Calculated properties

When arsenic-substituted Al₀.₆₇Sc₀.₃₃N in the wurtzite structure at an anion-site concentration of 4.17% (cell and ions relaxed to zero stress, single Al₃₂Sc₁₆N₄₆As₂ SQS cell) is calculated with r²SCAN+rVV10, the mean in-plane Born effective charge of As (plane normal to c) is -1.73 e and the mean Z*zz of As (z ∥ c) is -3.05 e.